* one He atom on free-standing monolayer 1H-MoS<sub>2</sub> with O in place of one S of the upper face, at the top of the permeation barrier: r2SCAN+rVV10 ω<sub>max</sub> of the guest (harmonic, fixed sheet) 816 cm-1, 2nd highest harmonic vibrational frequency of the guest (sheet fixed) 784 cm-1, real wavenumber along the path with the sheet held still 211 cm-1
* h-BN (P63/mmc), O on N's site next to Si on B's site, at the measured lattice, charge -1, spin 1/2, about C1 symmetry, nucleus: O with 2 B at 1.39 to 1.40 Å, part of the defect, 2.37 Å from the atom with the most spin: DFT-HSE06 (remark: this charge is never the stable one) ¹⁷O principal hyperfine coupling constant (smallest in magnitude) -70.7 MHz, intermediate-magnitude principal value of the ¹⁷O hyperfine tensor -70.8 MHz, ¹⁷O principal hyperfine coupling constant (largest in magnitude) -99.0 MHz, core correction A<sub>1c</sub> to the ¹⁷O Fermi-contact hyperfine coupling 6.17 MHz
* monoclinic hafnium dioxide, As<sub>O</sub> defect, Wyckoff 4e, neighbour shell 3 × Hf + 1 × O, d<sub>avg</sub> = 2.19 Å: DD-RSH-CAM (remark: this method missed its lab check) charge-state transition level (3-/1-) referenced to the VBM 6.47 eV, charge-state transition level (3-/1-) under the CBM 0.37 eV
* SiH<sub>3</sub>Cl adsorbed on a silicon-terminated C54 TiSi<sub>2</sub>(111) surface already carrying 3.7 N(CH<sub>3</sub>)<sub>2</sub> per square nanometer, 1.36 nm² of surface per periodic cell: optB88-vdW//rev-vdW-DF2 (remark: the same calculation in rev-vdW-DF2 missed its lab check on clean surfaces; an adsorbed state may be short-lived; it may split as it lands) binding energy to the surface (negative if bound) -0.40 eV
* the aqueous cleavage of the B-O bond of B(OH)2-OSi(OH)3 (a cluster model of borosilicate glass) by H3PO4, 4 further explicit waters, etchant at 1 mol/L, associative path: ωB97M-V/C-PCM//B3LYP-D4 (remark: this method missed its lab check) free energy of the pre-reaction complex with respect to the isolated reactants at 25 °C 10.3 kJ/mol, Gibbs energy of activation Δ‡G for TS1 measured from the isolated reactants (formation of the B-O bond, 25 °C) 29.5 kJ/mol, relative Gibbs energy of intermediate 1 (adduct, 25 °C, separated reactants = 0) 33.3 kJ/mol, Gibbs free energy change from the isolated reactants to the second transition state (hydrogen transfer) at 25 °C 55.3 kJ/mol, G(INT2, adduct) − G(separated reactants) at 25 °C 48.8 kJ/mol, free energy of the third transition state (B-O bond breaking) with respect to the isolated reactants at 25 °C 54.8 kJ/mol
* amorphous oxide of In and Ga in the atomic ratio 2:1, In atom (bonded to 5 O; to 6 O without the defect; 3.89 Å from the defect) at an O vacancy holding two H (charge +2; as one H on metal and a hydroxyl; the missing O was bonded to 2 In and 2 Ga; nearest metals Ga at 1.8 Å, Ga at 1.9 Å, In at 2.7 Å, In at 3.2 Å and Ga at 3.5 Å): DFT-r2SCAN (remark: such values missed their lab check, which had only other elements; a learned potential made the glass; includes a lasting rearrangement of the glass) QCC C_Q for In-115 149 MHz, asymmetry η<sub>Q</sub> of the quadrupole coupling tensor 0.51
* germanium (Ge) (Fd-3m, no. 227), substitutional P on the Ge site at the 90° Shockley partial dislocation, Burgers vector 1/6⟨112⟩, line along ⟨110⟩, glide plane (111), core structure: glide set, with the single-period reconstruction, one defect per 16.1 Å of line: dielectric-dependent r2SCAN hybrid on r2SCAN geometries (remark: the same calculation in r2SCAN missed its lab check in Si; an electronic state is unsure) dislocation binding energy with the Fermi level at the middle of the band gap, positive if attractive, defect charge +1 in the bulk and -1 at the dislocation core 0.46 eV
* O3 adsorbed on bare anatase TiO2(001), coverage 0.78 per nm², intact: rev-vdW-DF2//r2SCAN+rVV10 (remark: the real surface's reconstruction is left out; the surface is metastable, as it has a lower form; at best metastable, as a reacted form is lower in r2SCAN+rVV10; a bond of the surface opens) ΔE<sub>ads</sub> (negative means binding) -1.08 eV
* 4H-SiC(0001) surface with each topmost Si atom terminated by one H atom, etch step (*C)SiF3 + HF(g) → *CH + SiF4(g) (HF breaking the last Si-C back bond; once the site has reacted with 2 HF), computational cell spanning 0.98 nm² in the surface plane: r2SCAN+rVV10 (remark: on the hexagonally stacked one of this polytype's two terraces) zero-point vibrational energy (ZPVE) correction to the pre-reaction adsorption energy 0.05 eV
* hydroxylated monoclinic ZrO<sub>2</sub>(-111) with 2.3 terminal OH, 2.3 bridging OH and 2.3 H<sub>2</sub>O per nm², etch step *Zr + *OH + HI(g) → *Zr-I + H2O(g) (HI turning OH into H2O), computational cell spanning 1.33 nm² in the surface plane: HSE06-D3(BJ)//r2SCAN+rVV10 (remark: not checked against measurements; no saddle was found) overall energy barrier (largest increase from any state to a subsequent one, including desorption) 1.10 eV
* reaction Ni(acac)* + H* → Ni* + Hacac* on Ni/Si-terminated NiSi(010) (axes b < a < c), Hacac: acetylacetone (enol), acac: acetylacetonate: harmonic transition-state theory on r2SCAN+rVV10//rev-vdW-DF2 (remark: the same calculation in rev-vdW-DF2 missed its lab check on barriers; the saddle is only one stage's, and another may be higher; DFT didn't follow the whole path) log₁₀(k<sub>1</sub>/s⁻¹), forward step, per site with θ = 1 for each adsorbed reactant, T = 200 °C -0.5, log₁₀(k<sub>1</sub>/s⁻¹), forward step, per site with θ = 1 for each adsorbed reactant, T = 300 °C 2.2, log₁₀(k<sub>1</sub>/s⁻¹), forward step, per site with θ = 1 for each adsorbed reactant, T = 400 °C 4.1, base-10 logarithm of the per-site reverse rate constant in s⁻¹ at 300 °C and unit coverages -0.5
* Ni_i in amorphous In<sub>2</sub>O<sub>3</sub>, energetically preferred site of each cell, arithmetic mean over cells: DFT-r2SCAN (remark: not checked against measurements; a learned potential made the glass; charge or spin leaves the guest in some cells; an electronic state is unsure) charge-state transition level (2+/3+) referenced to the VBM 0.67 eV
* rutile GeO2 (P42/mnm), interstitial Ar, with the pure elements as reservoirs: r2SCAN with HSE06 band edges (remark: a lower state may be missing; the guest may have taken a host atom's site; not checked against measurements) defect formation energy E^f for a mid-gap Fermi level 11.14 eV, most stable charge state with the Fermi level at midgap 2 e
* CH<sub>2</sub>C(CH<sub>2</sub>)N(ads) → CH<sub>2</sub>CN(ads) + CH<sub>2</sub>(ads) on mixed-terminated (Hf/N) HfN(100): r2SCAN+rVV10//rev-vdW-DF2 (remark: the same calculation in rev-vdW-DF2 missed its lab check) E<sub>TS</sub> − E<sub>IS</sub>, with the adsorbed reactant as initial state 1.51 eV
* CuAu-I ordered InGaAs2 (P-4m2), Fe on Ga's site, net spin 5 μB at charge 0 and 4 μB at charge -1: DD-r2SCAN ΔQ (0/-1) 1.32 amu^½ Å, maximum displacement of any atom between the q = 0 and q = -1 geometries 0.03 Å
* Zr adatom on Ir(111): transition-state theory on PBEsol with r2SCAN+rVV10's prefactor (remark: the same calculation in r2SCAN+rVV10 missed its lab check on barriers) site-to-site jump frequency per path along the easiest direction at 25 °C 370000 s⁻¹, site-to-site jump frequency per path along the easiest direction at 100 °C 8.8e+06 s⁻¹, site-to-site jump frequency per path along the easiest direction at 250 °C 3.3e+08 s⁻¹, site-to-site jump frequency per path along the easiest direction at 400 °C 2.4e+09 s⁻¹